HfWSi (hafnium tungsten silicide) in P-62m, (20-21)-oriented surface by DFT-r2SCAN => surface energy 2.50 J/m2
Nb<sub>2</sub>BeGe (niobium beryllium germanide) in P2<sub>1</sub>/m by DFT-r2SCAN => theoretical band gap 0.00 eV